Simulation summary

At the r2SCAN level, Hf2Mn5B4 in Fmmm shows an electrons per atom (filled shells, Hf 5d) of 3.0, a band centre from the Fermi level (filled shells, Hf 5d) of -2.85 eV, an electrons per atom (filled shells, Mn 3d) of 5.8, a band centre from the Fermi level (filled shells, Mn 3d) of -2.62 eV, an electrons per atom (filled shells, B 2p) of 2.7 and a band centre from the Fermi level (filled shells, B 2p) of -3.75 eV. According to r²SCAN+rVV10, Zn2SnCl6 in C2/c has an electrons per atom (filled shells, Zn 3d) of 10, a band centre from the valence band top (filled shells, Zn 3d) of -6.05 eV, an electrons per atom (filled shells, Sn 5s) of 1.9, a band centre from the valence band top (filled shells, Sn 5s) of -4.40 eV, an electrons per atom (filled shells, Sn 5p) of 1.3 and an electrons per atom (filled shells, Cl 3p) of 5.6. At the r²SCAN+U level, Cs2UI6 in Fm-3m shows an electrons per atom (filled shells, Cs 5p) of 6.0, a band centre from the valence band top (filled shells, Cs 5p) of -7.57 eV, an electrons per atom (filled shells, U 6d) of 2.4, an electrons per atom (filled shells, U 5f) of 2.8, a band centre from the valence band top (filled shells, U 5f) of -0.62 eV and an electrons per atom (filled shells, I 5p) of 5.3. According to r²SCAN+rVV10, Tl4Br3Cl in P2/c has an electrons per atom (filled shells, Tl 6s) of 1.9, a band centre from the valence band top (filled shells, Tl 6s) of -3.88 eV, an electrons per atom (filled shells, Tl 6p) of 0.8, an electrons per atom (filled shells, Br 4p) of 5.4, a band centre from the valence band top (filled shells, Br 4p) of -2.04 eV and an electrons per atom (filled shells, Cl 3p) of 5.4. According to r²SCAN+rVV10, HgGaAlSe4 in I-4 has an electrons per atom (filled shells, Se 4p) of 4.6 and a band centre from the valence band top (filled shells, Se 4p) of -2.13 eV. At the r2SCAN level, Al4SnO7 in Pmn21 shows an electrons per atom (filled shells, Al 3p) of 0.7, a band centre from the valence band top (filled shells, Al 3p) of -4.12 eV, an electrons per atom (filled shells, Sn 5s) of 1.6, a band centre from the valence band top (filled shells, Sn 5s) of -3.40 eV, an electrons per atom (filled shells, Sn 5p) of 1.0 and a band centre from the valence band top (filled shells, Sn 5p) of -2.65 eV. According to r²SCAN+rVV10, C12H8FeN10 in C2/m has an electrons per atom (filled shells, Fe 3d) of 6.5, a band centre from the valence band top (filled shells, Fe 3d) of -1.26 eV, an electrons per atom (filled shells, C 2p) of 2.3, a band centre from the valence band top (filled shells, C 2p) of -5.94 eV, an electrons per atom (filled shells, N 2p) of 3.2 and a band centre from the valence band top (filled shells, N 2p) of -5.04 eV. According to r2SCAN, Na3Pb2NpS6 in C2/m has an electrons per atom (filled shells, Pb 6s) of 1.9, a band centre from the valence band top (filled shells, Pb 6s) of -6.46 eV, an electrons per atom (filled shells, Pb 6p) of 1.5, an electrons per atom (filled shells, Np 6d) of 2.5, an electrons per atom (filled shells, Np 5f) of 3.9 and a band centre from the valence band top (filled shells, Np 5f) of -1.04 eV.